harmonic transition-state theory on rev-vdW-DF2 predicts that the dissociation of adsorbed CH₃CH into adsorbed CH₂CH and H on Ir(211) (remark: this method missed its lab check on barriers) has a log10 of the forward rate constant in s⁻¹ (200 °C) of 10.6, a log10 of the forward rate constant in s⁻¹ (300 °C) of 10.9, a log10 of the forward rate constant in s⁻¹ (400 °C) of 11.1 and a log10 of the backward rate constant in s⁻¹ (300 °C, per site at unit coverages) of 5.8. HSE predicts that Cl on S's site next to interstitial H in zinc-blende ZnS in F-43m (in its lowest form at each charge) (remark: not checked against measurements) has a change in formation energy at a hydrostatic volume change of -1.5% (charge 0) of 63 meV, a change in formation energy at a hydrostatic volume change of +1.5% (charge 0) of -65 meV, a change in formation energy at -2% biaxial strain in the (001) plane in the most favourable orientation (charge 0) of -37 meV, a change in formation energy at +2% biaxial strain in the (001) plane in the most favourable orientation (charge 0) of -117 meV, a change in formation energy at -1% strain under uniaxial stress along [110] in the most favourable orientation (charge 0) of -39 meV and a change in formation energy at +1% strain under uniaxial stress along [110] in the most favourable orientation (charge 0) of -34 meV. r2SCAN-D4//ωB97X-D3(BJ) gives the gas-phase EI fragmentation pathway RuCl₄ + e⁻ → RuCl₃ + Cl⁺ + 2e⁻ (remark: not checked against measurements; a ground state's spin is unsure) a thermochemical threshold energy at 0 K of 15.64 eV. ωB97M(2)//PBE0-D3(BJ) predicts that the gas-phase reaction TaF4(NHtBu) → TaF4 + NHtBu (remark: not checked against measurements) has a bond dissociation enthalpy at 298 K of 395.1 kJ/mol. r2SCAN+rVV10 gives the reaction SiH2Cl* → SiH* + HCl(g) (elimination from an adsorbed fragment; the group's Cl leaves with one of its own H atoms) at two bonded surface atoms (Ge-SiH2Cl and Ge-H) on otherwise H-covered Ge(110) (1.36 nm² cell) a Cl-H distance at the transition state (a bond that the reaction forms) of 1.57 Å, a Si-Cl distance at the transition state (a bond that the reaction breaks) of 2.91 Å, a Si-H distance at the transition state (a bond that the reaction breaks) of 1.68 Å and a lower bound on the transition state's imaginary frequency of 457 cm-1. rev-vdW-DF2//r2SCAN+rVV10 predicts that hydroxylated monoclinic HfO2(001), with 7.6 bridging OH per nm², after replacing 0.9 OH per nm² by F (1.05 nm² cell) has a shift of the vacuum level from the unmodified surface (against the potential deep in the slab) of 0.15 eV. r²SCAN gives O at an interstitial site in amorphous In-Ga oxide (In:Ga = 3:1 at. ratio) (charge -2, as an oxide ion, with O bonded to In at 2.07 Å, In at 2.08 Å, In at 2.16 Å, In at 2.20 Å) (remark: a learned potential made the glass) a highest harmonic wavenumber of the defect's atoms, with the host held of 579 cm-1 and a Bader charge of that O of -1.28 e. RPBE//rev-vdW-DF2 gives the cyclo[C(CH₂CH₃)CH₂CH₂CHCH] ring on Ni-terminated Ni₂Si(100), δ phase, axes ordered b < a < c (remark: the same calculation in rev-vdW-DF2 missed its lab check) a formation energy (against CH4(g) and H2(g)) of 7.20 eV.